trigonal Cd3S2Se (space group No. 164)
functional: PBEsol
density of states at the Fermi level: 0.107 states/eV per atom

TiMoTe4 (space group P-6m2), at 6 GPa
functional: r2SCAN+rVV10
density of states at the Fermi level: 0.279 states/eV per atom

SnGe (space group P63/mmc), at 6 GPa
functional: r²SCAN
density of states at the Fermi level: 0.498 states/eV per atom

orthorhombic Ni2CoSi6 (space group No. 71)
functional: LAK
density of states at the Fermi level: 0.126 states/eV per atom

hexagonal VN (space group No. 186), external pressure of 9 GPa
functional: r²SCAN
density of states at the Fermi level: 0.391 states/eV per atom
mean magnitude of the group velocity on the Fermi surface: 2.521 10⁵ m/s

cubic ZnTi3 (space group No. 221)
functional: LDA
density of states at the Fermi level: 0.872 states/eV per atom
mean magnitude of the group velocity on the Fermi surface: 2.163 10⁵ m/s

NbC (space group Fm-3m), on the lattice of ZrC
functional: r²SCAN
density of states at the Fermi level: 0.436 states/eV per atom
mean magnitude of the group velocity on the Fermi surface: 7.262 10⁵ m/s

cubic Sn3Ge5 (space group No. 215), in the unit cell of Sn3Si5
functional: PBEsol
density of states at the Fermi level: 0.034 states/eV per atom

hexagonal CoSi (space group No. 194)
functional: r²SCAN
density of states at the Fermi level: 0.819 states/eV per atom
mean magnitude of the group velocity on the Fermi surface: 3.611 10⁵ m/s

orthorhombic MnW (space group No. 65), +3.38% shear, axes [100] and [001]
functional: LAK
density of states at the Fermi level: 0.782 states/eV per atom
mean magnitude of the group velocity on the Fermi surface: 4.627 10⁵ m/s
spin polarization near the Fermi level: -15.37 %
maximum local spin moment: 2.953 Bohr magnetons

orthorhombic Nb2TeC (space group No. 44)
functional: PBE
density of states at the Fermi level: 0.332 states/eV per atom
mean magnitude of the group velocity on the Fermi surface: 4.336 10⁵ m/s

orthorhombic GaTaB4 (space group No. 47)
functional: r2SCAN+SOC
density of states at the Fermi level: 0.199 states/eV per atom

hexagonal Ag5Ca (space group No. 191)
functional: PBEsol
density of states at the Fermi level: 0.398 states/eV per atom

fcc Cu
functional: PBE+rVV10L
density of states at the Fermi level: 0.304 states/eV per atom
mean magnitude of the group velocity on the Fermi surface: 10.92 10⁵ m/s

orthorhombic NiPdSi2 (space group No. 31)
functional: PBEsol
density of states at the Fermi level: 0.294 states/eV per atom

tetragonal NbHfPb2O6 (space group No. 123), under uniaxial strain of +1% in the [001] direction
functional: PBEsol
density of states at the Fermi level: 0.401 states/eV per atom
strain energy per atom: 1.025 meV/atom
tension-positive uniaxial stress: 2.686 GPa